Computed values

Crystal & Symmetry & Functional & Remark & Formation energy per atom [eV per atom] \\
\hline
LaPbSbO$_{6}$ & P312 & r²SCAN+rVV10 & doubtful: it includes the strain energy of another functional's geometry & -2.09 \\